crystal  case  functional  remark  transition level above valence band of 4H-SiC (+2/+1) [eV]  transition level above valence band of 4H-SiC (+1/0) [eV]  transition level above valence band of 4H-SiC (0/-2) [eV]
a Si vacancy near the interface of SiO2 on the polar faces of 4H-SiC  5.8 Å into the 4H-SiC from interface 1, the Si face, (0001), of 4H-SiC against SiO2, at a site bonded to 4 C  r2SCAN  one site in one model; the defect moves or rebonds away from this site; the same calculation in HSE06 missed its lab check  0.96  1.59  1.89